Calculated properties

amorphous Al2O3 with an unpassivated surface, ligand transfer O* + Hacnac → O-H* + acnac* (acnac = 4-iminopent-2-en-2-olate), which hands acnac to a top Al atom (originally bonded to 3 O), simulation cell with a 1.11 nm² cross-section parallel to the surface
functional: r2SCAN+rVV10
remark: one patch of a glass that a learned potential made
O-Al separation at the saddle point (bond formed in the reaction): 1.76 Å
H-O separation at the saddle point (bond formed in the reaction): 1.14 Å
hydrogen-nitrogen distance in the transition-state geometry, for the bond that breaks: 1.36 Å
lower bound on the imaginary frequency of the transition state: 305 cm⁻¹